## C13H6Cl2N3O2 (space group P21/c)
r2SCAN+D3(BJ) results
calculated smallest direct gap: 0.830 eV

## C16H11IO (space group P1)
rVV10 results
calculated smallest direct gap: 1.949 eV

## InB3P3As (space group Cm), +1% biaxial strain in the (001) plane, other dimensions held
HSE06 results
calculated smallest direct gap: 0.937 eV

## RbAlSe2O8 (space group P-3m1), at 12 GPa
PBEsol results
calculated smallest direct gap: 3.375 eV

## CaPb2Te3 (space group Immm), on the lattice of CaSn2Te3
HSE06 results
calculated smallest direct gap: 1.810 eV

## rorisite (CaFCl) (space group P4/nmm)
mBEEF results
calculated smallest direct gap: 6.671 eV

## As3TeS2 (space group P-3m1)
r2SCAN+D3(BJ) results
calculated smallest direct gap: 0.527 eV

## BaAl2ZrO6 (space group P4/mmm)
HSE06 results
calculated smallest direct gap: 3.485 eV

## monoclinic arsenic telluride
M06-2X results
calculated smallest direct gap: 2.579 eV
lab value: band gap 1.0 eV (298 K)

## zirconium disulfide (ZrS2) (space group P63mc), -1% biaxial strain in the (0001) plane
DSH results
calculated smallest direct gap: 2.715 eV

## KSeO4 (space group P-1)
DSH results
calculated smallest direct gap: 9.124 eV

## MgPb4S5 (magnesium lead sulfide) (space group R-3m), -1.5% uniaxial strain along [11-20]
HSE06 results
calculated smallest direct gap: 1.071 eV
energy relative to the unstrained cell: 1.175 meV/atom
uniaxial stress, positive in tension: -0.984 GPa